AlMo$_{3}$ in Pm-3n, No. 223, free-standing 0.46 nm thick (111) film, 7 atomic layers, both faces Al-terminated, 300 K, current along [1-21] by RPBE on rescaled r2SCAN geometries (remark: not checked against measurements) -> ballistic conductance per unit width at E − E$_{F}$ = -0.2 eV 1.12 G₀/nm, ballistic conductance per unit width at E − E$_{F}$ = -0.1 eV 1.93 G₀/nm, ballistic conductance per unit width at E − E$_{F}$ = +0.1 eV 2.29 G₀/nm, ballistic conductance per unit width at E − E$_{F}$ = +0.2 eV 2.40 G₀/nm
Cu in Fm-3m, No. 225, free-standing 1.07 nm thick (100) film, 6 atomic layers, 300 K, current along [001] by RPBE on rescaled r2SCAN geometries (remark: not checked against measurements) -> ballistic Landauer conductance per width 14.0 G₀/nm, Sharvin conductance per unit area 0.982 ×10¹⁵ S/m², ballistic conductance per area normalized to the bulk value 0.935, bulk-normalized conductivity (CRTA, same τ as bulk) 0.870
Rh in Fm-3m, No. 225, free-standing 1.76 nm thick (111) film, 8 atomic layers, with 8 H atoms/nm² adsorbed in an ordered layer on the top face, 300 K, current along [1-21] by RPBE on rescaled r2SCAN geometries (remark: not checked against measurements; functionals differ widely on its moments) -> ballistic Landauer conductance per width 37.8 G₀/nm, Sharvin conductance per unit area 1.64 ×10¹⁵ S/m², ballistic conductance per area normalized to the bulk value 0.729, bulk-normalized conductivity (CRTA, same τ as bulk) 0.555
W in Im-3m, No. 229, free-standing 1.79 nm thick (110) film, 8 atomic layers, 300 K, current along [1-1-1] by PBEsol on rescaled r2SCAN geometries (remark: not checked against measurements) -> ballistic conductance per unit width at E − E$_{F}$ = -0.2 eV 23.9 G₀/nm, ballistic conductance per unit width at E − E$_{F}$ = -0.1 eV 23.7 G₀/nm, ballistic conductance per unit width at E − E$_{F}$ = +0.1 eV 27.0 G₀/nm, ballistic conductance per unit width at E − E$_{F}$ = +0.2 eV 28.9 G₀/nm
TiSi in Pnma, free-standing 0.73 nm thick (010) film, 4 atomic layers, 300 K, current along [001] by PBEsol on rescaled r2SCAN geometries (remark: not checked against measurements) -> ballistic Landauer conductance per width 2.51 G₀/nm, Sharvin conductance per unit area 0.269 ×10¹⁵ S/m², ballistic conductance per area normalized to the bulk value 1.10, bulk-normalized conductivity (CRTA, same τ as bulk) 0.568
Ir in Fm-3m, No. 225, free-standing 1.78 nm thick (111) film, 8 atomic layers, with 7.8 H atoms/nm² adsorbed in an ordered layer on the top face, 300 K, current along [1-21] by RPBE on rescaled r2SCAN geometries (remark: not checked against measurements) -> ballistic Landauer conductance per width 33.1 G₀/nm, Sharvin conductance per unit area 1.43 ×10¹⁵ S/m², ballistic conductance per area normalized to the bulk value 0.723, bulk-normalized conductivity (CRTA, same τ as bulk) 0.569, ballistic conductance normalized to the clean-film value in the same crystallographic direction 0.872
NbSi2 in P6222, free-standing 0.88 nm thick (0001) film, 4 atomic layers, 300 K, current along [10-10] by RPBE on rescaled r2SCAN geometries (remark: not checked against measurements) -> ballistic conductance per unit width at E − E$_{F}$ = -0.2 eV 6.10 G₀/nm, ballistic conductance per unit width at E − E$_{F}$ = -0.1 eV 6.70 G₀/nm, ballistic conductance per unit width at E − E$_{F}$ = +0.1 eV 6.91 G₀/nm, ballistic conductance per unit width at E − E$_{F}$ = +0.2 eV 5.58 G₀/nm
Si$_{2}$Ta in P6$_{2}$22, No. 180, free-standing 0.44 nm thick (0001) film, 2 atomic layers, 300 K, current along [11-20] by r²SCAN (remark: not checked against measurements) -> ballistic Landauer conductance per width 3.98 G₀/nm, Sharvin conductance per unit area 0.706 ×10¹⁵ S/m², ballistic conductance per area normalized to the bulk value 1.89, bulk-normalized conductivity (CRTA, same τ as bulk) 2.23
Os in P6$_{3}$/mmc, No. 194, free-standing 0.43 nm thick (0001) film, 2 atomic layers, 300 K, current along [11-20] by RPBE on rescaled r2SCAN geometries (remark: not checked against measurements) -> ballistic Landauer conductance per width 9.25 G₀/nm, Sharvin conductance per unit area 1.64 ×10¹⁵ S/m², ballistic conductance per area normalized to the bulk value 1.41, bulk-normalized conductivity (CRTA, same τ as bulk) 1.05
Si$_{2}$W in I4/mmm, No. 139, free-standing 1.82 nm thick (110) film, 8 atomic layers, 300 K, current along [1-1-1] by PBEsol on rescaled r2SCAN geometries (remark: not checked against measurements) -> ballistic conductance per unit width at E − E$_{F}$ = -0.2 eV 10.2 G₀/nm, ballistic conductance per unit width at E − E$_{F}$ = -0.1 eV 9.51 G₀/nm, ballistic conductance per unit width at E − E$_{F}$ = +0.1 eV 8.04 G₀/nm, ballistic conductance per unit width at E − E$_{F}$ = +0.2 eV 7.01 G₀/nm
Al$_{3}$Sc in Pm-3m, No. 221, free-standing 0.72 nm thick (110) film, 5 atomic layers, both faces Al-terminated, 300 K, current along [1-10] by RPBE on rescaled r2SCAN geometries (remark: not checked against measurements) -> ballistic conductance per unit width at E − E$_{F}$ = -0.2 eV 4.85 G₀/nm, ballistic conductance per unit width at E − E$_{F}$ = -0.1 eV 5.80 G₀/nm, ballistic conductance per unit width at E − E$_{F}$ = +0.1 eV 6.65 G₀/nm, ballistic conductance per unit width at E − E$_{F}$ = +0.2 eV 6.42 G₀/nm
NiSi in Pnma, No. 62, free-standing 1.84 nm thick (010) film, 11 atomic layers, with 3.5 H atoms/nm² adsorbed in an ordered layer on the top face, 300 K, current along [100] by RPBE on rescaled r2SCAN geometries (remark: not checked against measurements) -> ballistic conductance per unit width at E − E$_{F}$ = -0.2 eV 10.8 G₀/nm, ballistic conductance per unit width at E − E$_{F}$ = -0.1 eV 11.2 G₀/nm, ballistic conductance per unit width at E − E$_{F}$ = +0.1 eV 12.3 G₀/nm, ballistic conductance per unit width at E − E$_{F}$ = +0.2 eV 12.0 G₀/nm
PtSi in Pnma, No. 62, free-standing 0.72 nm thick (010) film, 4 atomic layers, 300 K, current along [001] by PBEsol + non-self-consistent spin-orbit coupling on rescaled r2SCAN geometries (remark: not checked against measurements) -> ballistic Landauer conductance per width 3.46 G₀/nm, Sharvin conductance per unit area 0.372 ×10¹⁵ S/m², ballistic conductance per area normalized to the bulk value 0.956, bulk-normalized conductivity (CRTA, same τ as bulk) 0.491
Pt in Fm-3m, No. 225, free-standing 0.9 nm thick (111) film, 4 atomic layers, 300 K, current along [1-21] by RPBE on rescaled PBEsol geometries (remark: not checked against measurements) -> ballistic Landauer conductance per width 20.9 G₀/nm, Sharvin conductance per unit area 1.75 ×10¹⁵ S/m², ballistic conductance per area normalized to the bulk value 0.860, bulk-normalized conductivity (CRTA, same τ as bulk) 0.790
CoSi in P2$_{1}$3, No. 198, free-standing 1.1 nm thick (100) film, 20 atomic layers, both faces Co/Si-terminated and cut 0.87 Å above the next Co/Si layer, with 5.2 O atoms/nm² adsorbed in an ordered layer on the top face, 300 K, current along the more conductive in-plane <100> axis by r²SCAN (remark: not checked against measurements; magnetic here, unlike the bulk, perhaps spuriously) -> ballistic Landauer conductance per width 2.90 G₀/nm, Sharvin conductance per unit area 0.205 ×10¹⁵ S/m², ballistic conductance per area normalized to the bulk value 3.13, bulk-normalized conductivity (CRTA, same τ as bulk) 3.60, majority-spin fraction of the ballistic conductance 58 %
NTa in P-6m2, No. 187, free-standing 1.3 nm thick (0001) film, 9 atomic layers, both faces Ta-terminated, 300 K, current along [11-20] by RPBE on rescaled r2SCAN geometries (remark: not checked against measurements; functionals differ widely on its moments) -> ballistic Landauer conductance per width 8.60 G₀/nm, Sharvin conductance per unit area 0.508 ×10¹⁵ S/m², ballistic conductance per area normalized to the bulk value 12.3, bulk-normalized conductivity (CRTA, same τ as bulk) 10.7
Ru in P63/mmc, free-standing 1.88 nm thick (10-10) film, 16 atomic layers, both faces Ru-terminated and cut 0.78 Å above the next layer, 300 K, current along [1-210] by RPBE on rescaled r2SCAN geometries (remark: not checked against measurements; functionals differ widely on its moments) -> ballistic Landauer conductance per width 30.9 G₀/nm, Sharvin conductance per unit area 1.26 ×10¹⁵ S/m², ballistic conductance per area normalized to the bulk value 0.881, bulk-normalized conductivity (CRTA, same τ as bulk) 0.681, majority-spin fraction of the ballistic conductance 51 %
AlIr in Pm-3m, No. 221, free-standing 0.78 nm thick (111) film, 9 atomic layers, both faces Al-terminated, 300 K, current along [10-1] by PBEsol + non-self-consistent spin-orbit coupling on rescaled r2SCAN geometries (remark: not checked against measurements) -> ballistic conductance per unit width at E − E$_{F}$ = -0.2 eV 5.15 G₀/nm, ballistic conductance per unit width at E − E$_{F}$ = -0.1 eV 4.89 G₀/nm, ballistic conductance per unit width at E − E$_{F}$ = +0.1 eV 5.54 G₀/nm, ballistic conductance per unit width at E − E$_{F}$ = +0.2 eV 5.74 G₀/nm
AlTi in P4/mmm, No. 123, free-standing 1.02 nm thick (001) film, indices of the four-atom cell, 5 atomic layers, both faces Al-terminated, 300 K, current along [100] by r²SCAN (remark: not checked against measurements) -> ballistic conductance per unit width at E − E$_{F}$ = -0.2 eV 10.6 G₀/nm, ballistic conductance per unit width at E − E$_{F}$ = -0.1 eV 10.7 G₀/nm, ballistic conductance per unit width at E − E$_{F}$ = +0.1 eV 6.36 G₀/nm, ballistic conductance per unit width at E − E$_{F}$ = +0.2 eV 4.82 G₀/nm
RuAl in Pm-3m, free-standing 0.78 nm thick (111) film, 9 atomic layers, both faces Al-terminated, with 6.5 O atoms/nm² adsorbed in an ordered layer on the top face, 300 K, current along [10-1] by r²SCAN (remark: not checked against measurements) -> ballistic Landauer conductance per width 4.46 G₀/nm, Sharvin conductance per unit area 0.446 ×10¹⁵ S/m², ballistic conductance per area normalized to the bulk value 0.328, bulk-normalized conductivity (CRTA, same τ as bulk) 0.135, ballistic conductance normalized to the clean-film value in the same crystallographic direction 0.900
CW in P-6m2, No. 187, free-standing 0.76 nm thick (10-10) film, 6 atomic layers, unlike faces with the top one C-terminated, 300 K, current along [1-210] by RPBE on rescaled r2SCAN geometries (remark: not checked against measurements; a lower magnetic state may have been missed; functionals differ widely on its moments) -> ballistic conductance per unit width at E − E$_{F}$ = -0.2 eV 13.2 G₀/nm, ballistic conductance per unit width at E − E$_{F}$ = -0.1 eV 12.9 G₀/nm, ballistic conductance per unit width at E − E$_{F}$ = +0.1 eV 9.41 G₀/nm, ballistic conductance per unit width at E − E$_{F}$ = +0.2 eV 7.72 G₀/nm
MoSi$_{2}$ in I4/mmm, No. 139, free-standing 1.17 nm thick (001) film, 9 atomic layers, both faces Si-terminated and cut 1.29 Å above the next Mo layer, with 9.7 O atoms/nm² adsorbed in an ordered layer on the top face, 300 K, current along [110] by PBEsol on rescaled r2SCAN geometries (remark: not checked against measurements; partly reconstructed from the ideal cut) -> ballistic conductance per unit width at E − E$_{F}$ = -0.2 eV 4.49 G₀/nm, ballistic conductance per unit width at E − E$_{F}$ = -0.1 eV 3.34 G₀/nm, ballistic conductance per unit width at E − E$_{F}$ = +0.1 eV 4.87 G₀/nm, ballistic conductance per unit width at E − E$_{F}$ = +0.2 eV 6.09 G₀/nm
CoSi$_{2}$ in Fm-3m, No. 225, free-standing 1.23 nm thick (111) film, 12 atomic layers, both faces Si-terminated and cut 0.77 Å above the next Co layer, with 8.2 N atoms/nm² adsorbed in an ordered layer on the top face, 300 K, current along [1-21] by r²SCAN (remark: not checked against measurements; the adsorbed layer is unstable against desorbing as molecules) -> ballistic conductance per unit width at E − E$_{F}$ = -0.2 eV 11.0 G₀/nm, ballistic conductance per unit width at E − E$_{F}$ = -0.1 eV 11.5 G₀/nm, ballistic conductance per unit width at E − E$_{F}$ = +0.1 eV 10.4 G₀/nm, ballistic conductance per unit width at E − E$_{F}$ = +0.2 eV 9.34 G₀/nm
Mo in Im-3m, free-standing 1.12 nm thick (110) film, 5 atomic layers, with 7.1 H atoms/nm² adsorbed in an ordered layer on the top face, 300 K, current along [001] by r²SCAN (remark: not checked against measurements) -> ballistic conductance per unit width at E − E$_{F}$ = -0.2 eV 16.0 G₀/nm, ballistic conductance per unit width at E − E$_{F}$ = -0.1 eV 15.6 G₀/nm, ballistic conductance per unit width at E − E$_{F}$ = +0.1 eV 17.0 G₀/nm, ballistic conductance per unit width at E − E$_{F}$ = +0.2 eV 18.6 G₀/nm
TiN in Fm-3m, free-standing 1.91 nm thick (100) film, 9 atomic layers, 300 K, current along [001] by r²SCAN (remark: not checked against measurements) -> ballistic Landauer conductance per width 27.1 G₀/nm, Sharvin conductance per unit area 1.10 ×10¹⁵ S/m², ballistic conductance per area normalized to the bulk value 0.979, bulk-normalized conductivity (CRTA, same τ as bulk) 0.930
Si$_{2}$Ti in Fddd, No. 70, free-standing 1.49 nm thick (001) film, with a the shortest axis and c the longest, 7 atomic layers, 300 K, current along [100] by RPBE on rescaled r2SCAN geometries (remark: not checked against measurements) -> ballistic conductance per unit width at E − E$_{F}$ = -0.2 eV 10.2 G₀/nm, ballistic conductance per unit width at E − E$_{F}$ = -0.1 eV 9.43 G₀/nm, ballistic conductance per unit width at E − E$_{F}$ = +0.1 eV 9.99 G₀/nm, ballistic conductance per unit width at E − E$_{F}$ = +0.2 eV 12.6 G₀/nm
PtAl in P213, free-standing 0.98 nm thick (100) film, 8 atomic layers, both faces Al/Pt-terminated and cut 0.92 Å above the next Al/Pt layer, 300 K, current along the less conductive in-plane <100> axis by PBEsol on rescaled r2SCAN geometries (remark: not checked against measurements) -> ballistic Landauer conductance per width 5.17 G₀/nm, Sharvin conductance per unit area 0.411 ×10¹⁵ S/m², ballistic conductance per area normalized to the bulk value 1.97, bulk-normalized conductivity (CRTA, same τ as bulk) 1.72
VSi2 in P6222, free-standing 0.84 nm thick (0001) film, 4 atomic layers, 300 K, current along [11-20] by RPBE on rescaled r2SCAN geometries (remark: not checked against measurements) -> ballistic conductance per unit width at E − E$_{F}$ = -0.2 eV 4.29 G₀/nm, ballistic conductance per unit width at E − E$_{F}$ = -0.1 eV 3.64 G₀/nm, ballistic conductance per unit width at E − E$_{F}$ = +0.1 eV 4.66 G₀/nm, ballistic conductance per unit width at E − E$_{F}$ = +0.2 eV 4.69 G₀/nm
Au in Fm-3m, No. 225, free-standing 0.62 nm thick (100) film, 3 atomic layers, 300 K, current along [011] by PBEsol on rescaled r2SCAN geometries (remark: not checked against measurements) -> ballistic conductance per unit width at E − E$_{F}$ = -0.2 eV 7.49 G₀/nm, ballistic conductance per unit width at E − E$_{F}$ = -0.1 eV 7.68 G₀/nm, ballistic conductance per unit width at E − E$_{F}$ = +0.1 eV 7.97 G₀/nm, ballistic conductance per unit width at E − E$_{F}$ = +0.2 eV 8.19 G₀/nm
AsTa in I4$_{1}$md, No. 109, free-standing 1.72 nm thick (100) film, 10 atomic layers, 300 K, current along [010] by RPBE on rescaled r2SCAN geometries (remark: not checked against measurements; very sensitive to the Fermi level) -> ballistic conductance per unit width at E − E$_{F}$ = -0.2 eV 4.00 G₀/nm, ballistic conductance per unit width at E − E$_{F}$ = -0.1 eV 4.38 G₀/nm, ballistic conductance per unit width at E − E$_{F}$ = +0.1 eV 2.90 G₀/nm, ballistic conductance per unit width at E − E$_{F}$ = +0.2 eV 4.41 G₀/nm
CuAl2 in I4/mcm, free-standing 0.57 nm thick (110) film, 5 atomic layers, both faces Al-terminated and cut 1.35 Å above the next Al layer, with 4.9 H atoms/nm² adsorbed in an ordered layer on the top face, 300 K, current along [1-1-1] by PBEsol on rescaled r2SCAN geometries (remark: not checked against measurements) -> ballistic Landauer conductance per width 6.22 G₀/nm, Sharvin conductance per unit area 0.850 ×10¹⁵ S/m², ballistic conductance per area normalized to the bulk value 0.865, bulk-normalized conductivity (CRTA, same τ as bulk) 0.554, ballistic conductance normalized to the clean-film value in the same crystallographic direction 0.761
Ta in Im-3m, free-standing 1.82 nm thick (100) film, 11 atomic layers, 300 K, current along [001] by PBEsol + non-self-consistent spin-orbit coupling on rescaled r2SCAN geometries (remark: not checked against measurements) -> ballistic Landauer conductance per width 28.8 G₀/nm, Sharvin conductance per unit area 1.23 ×10¹⁵ S/m², ballistic conductance per area normalized to the bulk value 0.663, bulk-normalized conductivity (CRTA, same τ as bulk) 0.514